Crystal, Case, Theory, Mn–C nearest-neighbour bond length for charge +2 [Å], "Δr(Mn) from the lattice site, q = +2 [Å]", Mn–Si nearest-neighbour bond length for charge +1 [Å], "Δr(Mn) from the lattice site, q = +1 [Å]", Mn–Si nearest-neighbour bond length for charge 0 [Å], "Δr(Mn) from the lattice site, q = 0 [Å]"
β-SiC, Mn atom occupying a C lattice site, DFT-HSE06, 2.07, 1.46, 2.15, 1.07, 2.10, 1.13